Computed values

[HSEsol] rhombohedral Cs3TeO3F3 in R3, rhombohedral, S at the F position (S_F), 1 in 9: calculated widest gap near the Fermi level = 2.051 eV, calculated gap between filled and empty levels = 2.051 eV, net spin moment of the cell = 1 μB, largest spin moment on one atom = 0.463 μB
[WC] cubic ScAgZn2 in Fm-3m, cubic, La at the Sc position (La_Sc), 1 in 8: density of states within about 0.4 eV of the Fermi level = 0.417 states/eV per atom
[LDA] SnGe2STe2 in P3m1, Al substituting for Ge (next to 3 S and 3 Te), 1 in 8 (remark: doubtful: it includes the strain energy of another functional's geometry): substitution energy = -0.35 eV
[PET-OMAD-S (machine-learned potential)] rhombohedral YRhAl4Ge2 in R-3m, rhombohedral (remark: without LO-TO splitting): top optical phonon = 306 cm-1